Calculated properties

Task: estimate the r2SCAN+rVV10 result for trigonal Li19Ga8C48 (P-3m1, No. 164).
Answer: weighted surface energy γ̄ (Wulff shape) 0.62 J/m², dominant facet family's share of the equilibrium crystal shape (ECS) area 82 %, flatness of the minimum-surface-energy crystal shape 8.49, elongation of the Wulff shape 1 and equilibrium morphology sphericity 0.48

Task: estimate the r2SCAN, at 300 K with vibrations result for rhombohedral CsYSc4Zr2N8 (R-3m, No. 166).
Answer: phonon-corrected volume V at 300 K from the r2SCAN meta-GGA 13.53 Å^3/atom